Simulation summary

DFT (r2SCAN) run on BeP₂O₆ [No. 20] finished: energy above hull (E_hull) = 11 meV per atom, atomization energy per atom = 5.56 eV per atom, ρ = 2.43 g/cc
r2SCAN and r2SCAN+rVV10 run on La₃AlS₆ (lanthanum aluminum sulfide) [No. 36] (remark: signs depend on the cell's orientation) finished: ionic contribution to the clamped EO tensor element r33 = 0.73 pm/V, ionic contribution to the clamped EO tensor element r23 = -0.75 pm/V, ionic contribution to the clamped EO tensor element r13 = -0.63 pm/V, ionic contribution to the clamped EO tensor element r51 = -0.55 pm/V, ionic contribution to the clamped EO tensor element r42 = -0.33 pm/V